Calculated properties

PET-MAD (a learned potential, unrelaxed) gives Sn for Si in the film (site 12, with 8 Ti and 1 Si as neighbours) at a contact of amorphous Ti0.62Si0.38 on Si, sample 1 a segregation energy with respect to a bulk site of 1.12 eV.

HSE06 + SOC gives antimony replacing silicon at site 1 (surrounded by 1 Ge and 3 Si) in atomic layer 4 of sample 21 of an amorphous Ti₀.₅₀(Si,Ge)0.50 contact on Si₀.₅Ge₀.₅ a segregation energy with respect to a bulk site of -0.516 eV and a change in electron Schottky barrier height of -0.767 eV.